According to PBEsol, tetragonal AlGaLi$_2$Se$_4$ (I$\bar{4}$) (remark: without LO-TO splitting) has a maximum zone-center phonon frequency (no LO-TO splitting) of 357 1/cm.
At the PBEsol level, orthorhombic CdHg$_3$Se$_3$Te (Amm2) (remark: without LO-TO splitting) shows a maximum zone-center phonon frequency (no LO-TO splitting) of 171 1/cm.
According to MACE-MPA-0 (machine-learned potential), BaPt2Sb2 (I4/mmm) (remark: without LO-TO splitting) has a maximum zone-center phonon frequency (no LO-TO splitting) of 144 1/cm.
According to rVV10, monoclinic AgF$_6$S$_{16}$Sb (C2/c) (under 0.5 GPa) (remark: without LO-TO splitting) has a maximum zone-center phonon frequency (no LO-TO splitting) of 591 1/cm.
According to MACE-MPA-0 (machine-learned potential), FeRhO4 (Imm2) (remark: without LO-TO splitting) has a maximum zone-center phonon frequency (no LO-TO splitting) of 596 1/cm.
At the SevenNet-l3i5 (machine-learned potential) level, rhombohedral AlCaCu$_2$ (R$\bar{3}$m) (remark: without LO-TO splitting) shows a maximum zone-center phonon frequency (no LO-TO splitting) of 306 1/cm.
According to PET-OMat-S (machine-learned potential), monoclinic Cd$_3$S$_4$Sn (Pm) (remark: without LO-TO splitting) has a maximum zone-center phonon frequency (no LO-TO splitting) of 285 1/cm.
According to r2SCAN, rhombohedral AuCu$_3$S$_2$ (R32) (remark: without LO-TO splitting) has a maximum zone-center phonon frequency (no LO-TO splitting) of 396 1/cm.